orthorhombic Ba3Hf2S7 in Cmmm | r2SCAN+rVV10 shifted to the HSE06 gap | refractive index at 589 nm (along a) 2.90 | refractive index at 589 nm (along b) 2.93 | refractive index at 589 nm (along c) 2.99
monoclinic Ti(SO4)2·2H2O in P21/c | r2SCAN+rVV10 shifted to the HSE06 gap | refractive index at 589 nm (along b) 1.76 | refractive index at 589 nm (nearly perpendicular to the bc plane) 1.80 | refractive index at 589 nm (at 3° from c) 1.84
monoclinic Na2LaBiSe4 in P2/m | r2SCAN+rVV10 shifted to the HSE06 gap | refractive index at 589 nm (nearly perpendicular to the ab plane) 2.88 | refractive index at 589 nm (at 6° from a) 3.11 | refractive index at 589 nm (along b) 3.20
Ca2SnMoO6 in P21/c | r2SCAN shifted to the HSE06 gap | refractive index at 589 nm (at 6° from c) 1.64 | refractive index at 589 nm (nearly perpendicular to the bc plane) 2.23 | refractive index at 589 nm (along b) 2.64
tetragonal Cs2MgI2Br2 in I4/mmm | r2SCAN+rVV10 shifted to the HSE06 gap | refractive index at 589 nm (across c) 1.84 | refractive index at 589 nm (along c) 1.82
monoclinic Tl2Pb3Br8 in C2/m | r2SCAN shifted to the HSE06 gap+SOC | refractive index at 589 nm (along b) 2.27 | refractive index at 589 nm (at 32° from c) 2.28 | refractive index at 589 nm (at 51° from a) 2.34
triclinic Ti6VO12 in P-1 | r2SCAN+U shifted to the HSE06 gap | refractive index at 589 nm (at 50° from b) 2.06 | refractive index at 589 nm (at 15° from a) 2.17 | refractive index at 589 nm (at 42° from c) 2.50
monoclinic NaLiZn2F8 in C2/m | r2SCAN shifted to the HSE06 gap | refractive index at 589 nm (at 36° from a) 1.56 | refractive index at 589 nm (at 41° from c) 2.53 | refractive index at 589 nm (at 4° from b) 2.95
K2Ni2CoO6 in C2/m | r2SCAN+U shifted to the HSE06 gap | refractive index at 589 nm (along c) 2.07 | refractive index at 589 nm (perpendicular to the bc plane) 2.56 | refractive index at 589 nm (along b) 2.87
monoclinic Li2Al2SeS3 in C2 | r2SCAN shifted to the HSE06 gap | refractive index at 589 nm (at 29° from a) 2.11 | refractive index at 589 nm (along b) 2.12 | refractive index at 589 nm (at 57° from c) 2.14
C8H6Br4 in P21/c | r2SCAN+rVV10 shifted to the HSE06 gap | refractive index at 589 nm (at 3° from c) 1.80 | refractive index at 589 nm (nearly perpendicular to the bc plane) 1.96 | refractive index at 589 nm (along b) 2.09
Bi6GeTe10 in R-3m | r2SCAN+rVV10 shifted to the HSE06 gap | refractive index at 589 nm (across c) 7.20 | refractive index at 589 nm (along c) 7.82
monoclinic Nd3S2Cl5 in P21/c | r2SCAN+rVV10 shifted to the HSE06 gap | refractive index at 589 nm (along b) 2.14 | refractive index at 589 nm (perpendicular to the bc plane) 2.18 | refractive index at 589 nm (along c) 2.22
GaHfMoO6 in P42nm | r2SCAN+U shifted to the HSE06 gap | refractive index at 589 nm (across c) 2.47 | refractive index at 589 nm (along c) 2.52
monoclinic CoCrCl6 in C2 | r2SCAN+U+rVV10 shifted to the HSE06 gap | refractive index at 589 nm (perpendicular to the ab plane) 2.09 | refractive index at 589 nm (along b) 2.22 | refractive index at 589 nm (at 3° from a) 2.22
tetragonal CsK2OI in P4/mmm | r2SCAN+rVV10 shifted to the HSE06 gap | refractive index at 589 nm (across c) 1.82 | refractive index at 589 nm (along c) 1.83